Calculated properties

ferroelectric orthorhombic HfO2, Zr(Hf)-F(O), charge 0, spin 1/2, on the O site with 3 Hf at a mean 2.10 Å, about C1 symmetry, nucleus: Zr with 6 O at 2.10 to 2.38 Å and 1 F at 2.21 Å, part of the defect and with the most spin by PBEsol on HSE06 geometries (remark: not checked against measurements; the electron may be partly the host's own) => quadrupole coupling eQVzz/h of ⁹¹Zr 23.3 MHz
unsupported (001) nanosheet comprising 6 cationic layers of orthorhombic Pca21-Hf0.5Zr0.5O2, polar axis c, Hf and Zr in alternate planes, 1×2 cell, with 2 × (OH⁻ added on the positive face and H⁺ added on the negative face), doped with 1 Ta for Hf and 1 N for O per 53 Å² cell, dopants in the outermost cation layer at the polarization's negative face by r2SCAN on r2SCAN+rVV10 geometries (remark: not checked against measurements; sensitive to the arrangement of H) => change on doping in the vacuum-level step (polarization's positive face minus polarization's negative face) -1.04 eV
V_N near the Si3N4/Si(111) interface, 4.5 Å into the amorphous Si3N4 from interface 1, site bonded to 3 Si, EF at the VBM of Si, vs. N2 molecules by r²SCAN (remark: one site in one model; not checked against measurements) => formation energy (charge +1) 4.58 eV, formation energy (charge 0) 4.82 eV, formation energy (charge -1) 4.14 eV
Al (Fm-3m), I migration by the interstitial mechanism, at rest I takes a site of Al and pushes that atom out, under 1 bar of I2, as if the solution stayed dilute and no compound formed by r2SCAN+rVV10 + harmonic transition-state theory on rescaled r2SCAN geometries and vibrations (remark: not checked against measurements; the small cell strains the interstitial, raising its energy; the small cell strains the saddle, raising its energy; one saddle of the network is mostly a move of host atoms, with an assumed prefactor; a lower path may have been missed; reaching this path from the most stable site may cost more) => log10 of the permeability in atoms/(m s) (100 °C) -81.1, log10 of the permeability in atoms/(m s) (400 °C) -37.2, log10 of the permeability in atoms/(m s) (800 °C) -16.8
α-cristobalite SiO2(101) slab bearing 4.9 single silanols (≡Si-OH) per square nanometer of surface, band of the O-H stretch of hydrogen-bonded OH bonded to Si (the higher in wavenumber of 2 such; one mode per cell) at the reacting site after the step O-H* + SiMe3(NC4H8) → O-SiMe2(NC4H8)* + CH4, 1.6 nm² surface cell by PBEsol (remark: the product may have lower forms) => mean length of the stretching bonds 0.997 Å
oxygen vacancy near the interface of (0001)-oriented GaN with Al2SiO5, 1.1 Å into the amorphous Al2SiO5 from interface 2, the N face, (000-1), of GaN against Al2SiO5, at a site bonded to 2 Al + 1 Si, Fermi level at the VBM of GaN, against O2 molecules by HISS (remark: one site in one model; a lower structure may be missing; not checked against measurements) => formation energy (charge +2) 0.28 eV
bare RuO2(110), ordered monolayer of the amine C4H11N (R-NH2 → RNH2*, R = butyl), 3.4 molecules per nm², 2 per cell by rev-vdW-DF2 (remark: this kind of calculation missed its lab check; r2SCAN+rVV10's magnetism here may be an artefact; such changes were mostly too negative; without spin, though the layer may be magnetic) => change in work function on coating -1.99 eV
amorphous gallium-zinc oxide (2:1 Ga:Zn), O atom (bonded to 3 Ga at 1.78 to 1.96 Å), undefected host, quenched structure no. 8 by HSE06 on r2SCAN geometries (remark: such values missed their lab check; a learned potential made the glass) => quadrupole coupling C_Q of ¹⁷O 5.11 MHz